Computed values

Al2IrMn [I4/mmm, #139]; r2SCAN; Mn 3d partial density of states at the Fermi level per eV per Mn atom 0.59; Ir 5d partial density of states at the Fermi level per eV per Ir atom 0.30; Al 3p partial density of states at the Fermi level per eV per Al atom 0.13
Al2LaC2 [P-3m1, #164]; r2SCAN; La 5d partial density of states at the Fermi level per eV per La atom 0.67; La 4f partial density of states at the Fermi level per eV per La atom 0.094; Al 3p partial density of states at the Fermi level per eV per Al atom 0.029; C 2p partial density of states at the Fermi level per eV per C atom 0.10
Co2Ti2Sc [P4/mbm, #127]; r2SCAN; Sc 3d partial density of states at the Fermi level per eV per Sc atom 0.91; Ti 3d partial density of states at the Fermi level per eV per Ti atom 0.88; Co 3d partial density of states at the Fermi level per eV per Co atom 0.50
ScZr4Ti [P-1]; r2SCAN; Sc 3d partial density of states at the Fermi level per eV per Sc atom 0.64; Zr 4d partial density of states at the Fermi level per eV per Zr atom 0.66; Ti 3d partial density of states at the Fermi level per eV per Ti atom 0.82
Zn2Ag4Mg2Ba3 [P-3m1, #164]; r2SCAN; Ba 5d partial density of states at the Fermi level per eV per Ba atom 1.00; Ag 4d partial density of states at the Fermi level per eV per Ag atom 0.028; Zn 3d partial density of states at the Fermi level per eV per Zn atom 0.004
AlNi2Sc [P6_3/mmc, #194]; r2SCAN; Sc 3d partial density of states at the Fermi level per eV per Sc atom 0.73; Ni 3d partial density of states at the Fermi level per eV per Ni atom 0.69; Al 3p partial density of states at the Fermi level per eV per Al atom 0.66
Cu3La [Pmmn, #59]; r2SCAN; La 5d partial density of states at the Fermi level per eV per La atom 1.28; La 4f partial density of states at the Fermi level per eV per La atom 0.086; Cu 3d partial density of states at the Fermi level per eV per Cu atom 0.10
Fe4ZnN [C2/c]; r2SCAN; Fe 3d partial density of states at the Fermi level per eV per Fe atom 0.66; Zn 3d partial density of states at the Fermi level per eV per Zn atom 0.013; N 2p partial density of states at the Fermi level per eV per N atom 0.29
Al2Ti6Ge [P-62m, #189]; r2SCAN; Ti 3d partial density of states at the Fermi level per eV per Ti atom 1.00; Al 3p partial density of states at the Fermi level per eV per Al atom 0.18; Ge 4s partial density of states at the Fermi level per eV per Ge atom 0.008; Ge 4p partial density of states at the Fermi level per eV per Ge atom 0.065
SnLa6Sb2Te3 [C2/m, #12]; r2SCAN+rVV10; La 5d partial density of states at the Fermi level per eV per La atom 0.55; La 4f partial density of states at the Fermi level per eV per La atom 0.088; Sn 5s partial density of states at the Fermi level per eV per Sn atom 0.002; Sn 5p partial density of states at the Fermi level per eV per Sn atom 0.14; Sb 5s partial density of states at the Fermi level per eV per Sb atom 0.002; Sb 5p partial density of states at the Fermi level per eV per Sb atom 0.074
ZnPdTi4 [P4/mmm, #123]; r2SCAN; Ti 3d partial density of states at the Fermi level per eV per Ti atom 0.74; Pd 4d partial density of states at the Fermi level per eV per Pd atom 0.20; Zn 3d partial density of states at the Fermi level per eV per Zn atom 0.014
Sc6SiBi2 [P-62m, #189]; r2SCAN; Sc 3d partial density of states at the Fermi level per eV per Sc atom 1.00; Si 3p partial density of states at the Fermi level per eV per Si atom 0.083; Bi 6s partial density of states at the Fermi level per eV per Bi atom 0.003; Bi 6p partial density of states at the Fermi level per eV per Bi atom 0.078